{"formula": "Mn at the Σ3 (111)[1-10] symmetric tilt grain boundary in fcc Ir", "case": "one solute atom per 0.77 nm²", "xc": "DFT (PBEsol)", "remark": "only its sign in r2SCAN was checked against measurements", "free-surface minus interface segregation energy per solute atom (Rice-Wang, negative = embrittling), with the solute at its as-cleaved surface site [eV]": 0.26}
{"formula": "wurtzite AlN", "sg": "#186", "case": "Ca_Al-Sc_Al, charge +1, spin 1, about Cs symmetry, nucleus: Ca with 5 N at 2.18 to 2.75 Å, part of the defect, 2.22 Å from the atom with the most spin", "xc": "hybrid DFT (HSE06)", "⁴³Ca quadrupolar coupling constant CQ [MHz]": -3.87, "asymmetry of the EFG tensor": 0.89, "integrated spin magnetization in the atom's Voronoi volume [electrons]": 0.100, "PAW-sphere s spin population of the atom [electrons]": 0.018, "net p-electron spin within the atom's projector augmented-wave sphere [electrons]": 0.023, "d contribution to the site's PAW-sphere spin magnetisation [electrons]": 0.069}
{"formula": "otherwise hydrogen-covered silicon (110) face", "case": "band of the bend of SiH bonded to three Si (4 modes per cell) beside the reacting site before the step Ga(CH3)3(g) → Ga(CH3)2* + CH3* (at two bonded surface atoms (bare Si and bare Si)), 1.3 nm² cell", "xc": "r²SCAN+rVV10", "mean harmonic wavenumber weighted by IR intensity [cm⁻¹]": 630, "harmonic wavenumber ν̃ of the deuterated analogue (D instead of H) [cm⁻¹]": 470}
{"formula": "bare wurtzite ZnO(10-10)", "case": "recoil ejection of Zn from the surface, kick 50° from the outward normal at a random open azimuth to the Zn atom, which has 3 Zn-O bonds to the surface and lies 0.34 Å below the highest atom, 1.34 nm² cell at 0 K, one trajectory after a recoil of 10.81 eV", "xc": "r²SCAN molecular dynamics", "remark": "may be off, as the trajectory didn't conserve energy well", "maximum restoring force F_max on Zn [eV/Å]": 2.84, "height gained by the zinc atom at the force maximum [Å]": 1.05, "polar ejection angle θ as the Zn clears the surface [deg]": 69, "lateral kinetic energy of the Zn atom as it clears the surface [eV]": 2.44, "slab kinetic energy at the moment of Zn escape [eV]": 1.37, "largest slab-atom displacement at the moment the ejected Zn comes clear [Å]": 0.90}